First-principles data

Compound; Symmetry; Functional; Electrical resistivity due to phonon scattering at 300 K in the direction of highest conductivity, calculated with r²SCAN [μΩ·cm]; Ratio of the largest to the smallest principal resistivity calculated with r2SCAN; Ziman resistivity ρe-ph at T = 77 K (r²SCAN) [μΩ·cm]; Temperature coefficient of the phonon-limited resistivity at 300 K in r2SCAN [% per K]; Drude relaxation time at 300 K (r2SCAN) [fs]; Plasma energy ħω_p (r2SCAN) [eV]
antifluorite diiridium phosphide; -; r2SCAN; 3.85; 1.00; 0.63; 0.369; 20.1; 7.94
HfTi2C3; Immm; r2SCAN; 14.87; 1.06; 0.73; 0.515; 23.6; 3.68
Zr3O; Cmmm, orthorhombic; r2SCAN; 16.84; 2.38; 3.21; 0.379; 13.2; 3.83